We ran r2SCAN meta-GGA on the scandium ruthenium boride Sc2Ru5B4 (space group Pbam) and found that its per-atom electron population of the occupied Sc(3d) states is 1.8, its EF-referenced center of mass of the occupied Sc 3d partial DOS is -3.12 eV, its per-atom electron population of the occupied Ru(4d) states is 7.2, its EF-referenced center of mass of the occupied Ru 4d partial DOS is -3.49 eV, its per-atom electron population of the occupied B(2p) states is 2.4 and its EF-referenced center of mass of the occupied B 2p partial DOS is -4.83 eV. When the lanthanum cerium thorium nitride La4CeTh3N8 (space group R-3m) is calculated with r2SCAN meta-GGA, the per-atom electron population of the occupied Ce(4f) states is 1.0, the EF-referenced center of mass of the occupied Ce 4f partial DOS is -0.76 eV, the per-atom electron population of the occupied Th(6d) states is 1.8, the EF-referenced center of mass of the occupied Th 6d partial DOS is -3.09 eV, the per-atom electron population of the occupied Th(5f) states is 0.6 and the EF-referenced center of mass of the occupied Th 5f partial DOS is -2.55 eV. When Y3Ni2In4 intermetallic (space group P-6) is calculated with r2SCAN meta-GGA, the per-atom electron population of the occupied Y(4d) states is 2.1, the EF-referenced center of mass of the occupied Y 4d partial DOS is -2.10 eV, the per-atom electron population of the occupied Ni(3d) states is 8.9, the EF-referenced center of mass of the occupied Ni 3d partial DOS is -1.76 eV, the per-atom electron population of the occupied In(5s) states is 1.1 and the EF-referenced center of mass of the occupied In 5s partial DOS is -5.95 eV. When MnSbSe2Br (space group Pnma) is calculated with r²SCAN+rVV10, the per-atom electron population of the occupied Mn(3d) states is 5.3, the normalized first moment of the occupied Mn 3d projected density of states about the VBM is -2.84 eV, the per-atom electron population of the occupied Sb(5s) states is 1.9, the normalized first moment of the occupied Sb 5s projected density of states about the VBM is -8.44 eV, the per-atom electron population of the occupied Sb(5p) states is 2.5 and the per-atom electron population of the occupied Se(4p) states is 4.6.